At the r2SCAN meta-GGA level, an In atom (neighbours O at 2.16, 2.18, 2.19 and 2.25 Å; H at 1.78 Å; nearest metal Ga at 2.93 Å; 1.78 Å from the defect) at an O vacancy holding two H (charge 0; as two H on metals; the missing O was bonded to 2 In and 1 Zn; nearest metals In at 2.0 Å, Zn at 2.3 Å, In at 2.4 Å, Ga at 2.8 Å and Ga at 3.4 Å) in amorphous 3:2:1 indium-gallium-zinc oxide (remark: such values missed their lab check, which had only other elements; a learned potential made the glass) shows an indium-115 quadrupolar coupling C_Q of -283 MHz and a quadrupolar asymmetry of 0.39.
At the HSE06 ΔSCF on r²SCAN+rVV10 geometries level, an O atom (bonded to C, and to Hf of the surface) of intact adsorbed HCOOH on fluorinated monoclinic HfO₂(-111) with a surface F density of 18.3 × 10¹⁴ cm⁻² (surface coverage 0.76 nm⁻²) (remark: not checked against measurements; the surface is metastable, as it has a lower form; a bond of the surface opens) shows a chemical shift ΔEb of the oxygen 1s binding energy relative to oxygen bonded to carbon in HCOOH vapour of 0.88 eV.
According to ωB97X-D3(BJ), gaseous WCp2H2⁺ (doublet, cation of: bis(cyclopentadienyl)dihydridotungsten) has a Hirshfeld charge of the tungsten atom of 0.37 e, a q_Hirshfeld per Cp ligand of 0.36 e, a Hirshfeld charge on each terminal H atom bonded to the central W of -0.04 e, a Hirshfeld spin population on the W atom of 0.80, a Hirshfeld spin population on each cyclopentadienyl ligand of 0.09 and a Hirshfeld Nα − Nβ for each terminal H on the central W of 0.01.
At the r2SCAN meta-GGA level, an O atom (bonded to 3 In and 1 Ga; to 2 In, 1 Ga and 1 Zn without the defect; 3.74 Å from the defect) at an O vacancy holding one H (charge -1; as H on metal; the missing O was bonded to 1 In, 1 Ga and 1 Zn; nearest metals Zn at 1.9 Å, In at 2.2 Å, Ga at 2.4 Å, Ga at 3.0 Å and Ga at 3.4 Å) in amorphous 2:1:1 indium-gallium-zinc oxide (remark: such values missed their lab check; a learned potential made the glass; metals trap two of the electrons, and in HSE06 such forms are almost never as stable as charge +1; includes a lasting rearrangement of the glass) shows a ¹⁷O quadrupole coupling constant (C_Q) of 4.50 MHz and a quadrupolar asymmetry of 0.60.
According to harmonic transition-state theory on r²SCAN+rVV10//rev-vdW-DF2, the formation of Al(N(CH₃)₃)* and H* from AlH(N(CH₃)₃)* on the (110) face of molybdenum (remark: the same calculation in rev-vdW-DF2 missed its lab check on barriers) has a log10 k_fwd (s⁻¹) at 200 °C of 13.0, a log10 k_fwd (s⁻¹) at 300 °C of 13.0, a log10 k_fwd (s⁻¹) at 400 °C of 13.0 and a log10 of the site-normalized backward rate constant in s⁻¹ at unit coverages, 300 °C of 11.0.
At the a mean-field microkinetic model on RPBE//rev-vdW-DF2 (worse than guessing on published processes) level, thermal ALD of Ni2Si on Ni-terminated δ-Ni2Si(100) (axes b < a < c) from Ni(iPr-dad)2, then SiH3N(CH3)2 (doses: 10 Pa for 2 s then 100 Pa for 10 s, with 5 s purges, iPr-dad: 1,4-diisopropyl-1,4-diazabutadiene) (remark: this model missed its lab check; growth from the precursor alone may be false; the model has no sink for the precursor's carbon, so any that stays limits growth; saturation is unsure, as dense layers rebuild the surface; no growth of Ni2Si; that may be false, as this functional puts deposition too far uphill) shows a net Ni deposition per ALD cycle at 400 °C of 0.00 atoms/nm² and a net Si deposition per ALD cycle at 400 °C of 0.00 atoms/nm².
At the r2SCAN meta-GGA level, an O atom (bonded to 2 In and 1 Ga; 3.48 Å from the defect) at interstitial H (charge -1; as H on metal; nearest metals Zn at 1.6 Å, Zn at 1.7 Å, Ga at 3.0 Å, In at 3.1 Å and Zn at 3.1 Å) in reduced-density amorphous InGaZnO₄ (ρ = 5.24 g cm⁻³) (remark: such values missed their lab check; a learned potential made the glass; usually not the lowest form at this charge; includes a lasting rearrangement of the glass) shows a ¹⁷O quadrupole coupling constant (C_Q) of 4.82 MHz and a quadrupolar asymmetry of 0.55.
At the r²SCAN-D4//PBE0-D3(BJ) level, the gas-phase reaction InF3 + H2S → InF2(SH) + HF (remark: not checked against measurements; the saddle lies below the separated products; the reactants first form a complex; the barrier from the reactants' complex may be much higher) shows an apparent enthalpy barrier of the single step at 298 K, relative to infinitely separated reactants of -71.5 kJ mol⁻¹.
At the rev-vdW-DF2 level, SiBr₃CH₃ on tetragonal WSi₂(112) with Si termination shows a d(C–H) in the adsorbate of 1.10 Å, a d(C–Si) in the adsorbate of 1.85 Å and a longest Si-Br bond length in the adsorbate of 2.24 Å.
At the r²SCAN on r²SCAN+rVV10 geometries level, a C atom (bonded to H, 2 C and Ru; one of 4 alike) of intact adsorbed tricarbonyl(1,3-cyclohexadiene)ruthenium on TiN(100) (clean surface) (surface coverage 0.86 nm⁻²) shows a C Bader charge (ground state) of -0.10 e and a CLS_max − CLS_min for C 1s over like atoms (initial state) of 0.75 eV.
At the DD-RSH-CAM level, the nitrogen interstitial (Nᵢ) in greenockite (cadmium sulphide) shows a nearest-neighbor N-S distance (charge state +2) of 1.67 Å, a nearest-neighbor N-S distance (charge state +1) of 1.55 Å, a nearest-neighbor N-S distance (charge state 0) of 1.65 Å and a nearest-neighbor N-S distance (charge state -1) of 1.72 Å.
According to r2SCAN meta-GGA, an O atom (bonded to 2 In and 1 Ga; 3.33 Å from the defect) at an O vacancy (charge +2; the missing O was bonded to 2 In and 2 Ga; nearest metals Ga at 2.2 Å, In at 2.3 Å, In at 2.5 Å, Ga at 2.8 Å and Zn at 3.3 Å) in amorphous 4:1:1 indium-gallium-zinc oxide (remark: not checked against measurements; a learned potential made the glass; includes a lasting rearrangement of the glass; without the cell's charged background, about 0.2 eV higher per unit of positive charge; with the core hole its sign may differ) has an initial-state ΔBE(O 1s) vs. the O mean in the defect-free film of -0.60 eV and an initial-state oxygen 1s core-electron binding energy minus that of the same atom without the defect of 0.31 eV.